Calculated properties

r2SCAN run on Au3Si (Pmmn) finished: states at the Fermi level = 0.26 per eV per atom
r2SCAN run on Y₂Fe₂Rh₂IrB₄ (Fmmm) finished: electrons per atom (filled shells, Ir 5d) = 7.8, band centre from the Fermi level (filled shells, Ir 5d) = -3.94 eV, electrons per atom (filled shells, B 2p) = 2.6, band centre from the Fermi level (filled shells, B 2p) = -4.24 eV
HSE06 run on Cs₃Mo₂Br₉ (P6₃/mmc) finished: calculated band gap = 3.30 eV
r2SCAN run on Sc₃AuZn₂ (P4/mmm) finished: plasma frequency = 4.09 eV, rms Fermi velocity = 4.30 ×10⁵ m/s, resistivity times mean free path = 13.3 ×10⁻¹⁶ Ω m², lowest plasma frequency = 3.73 eV, highest plasma frequency = 4.26 eV, resistivity times mean free path along best axis = 12.5 ×10⁻¹⁶ Ω m²